SrC4O4 [I4/mcm] by r2SCAN meta-GGA → ΔHf -1.3 eV per atom
HfPt8 [I4/mmm] by r2SCAN+rVV10 → ΔHf -0.6 eV per atom
MgFeGaO4 [Imma] by r2SCAN+U → ΔHf -2.3 eV per atom
NbCuSi2 [P4/nmm] by r2SCAN meta-GGA → ΔHf -0.5 eV per atom
KZn4P3 [R-3m] by r2SCAN meta-GGA → ΔHf -0.4 eV per atom
ZrAgZn [P63/mmc] by r2SCAN meta-GGA → ΔHf -0.2 eV per atom
BaTl2 [P63/mmc] by optB86b-vdW → ΔHf -0.4 eV per atom
zirconium silicon selenide [P4/nmm] by r2SCAN meta-GGA → ΔHf -1.2 eV per atom
Cu2ZnSiTe2S2 [C2] by r2SCAN+rVV10 → ΔHf -0.4 eV per atom
CaZn2Ge2 [I4/mmm] by r2SCAN+rVV10 → ΔHf -0.4 eV per atom
CaCu2Si [P63/mmc] by r2SCAN meta-GGA → ΔHf -0.3 eV per atom
Sc3MgC [Pm-3m] by r2SCAN meta-GGA → ΔHf -0.4 eV per atom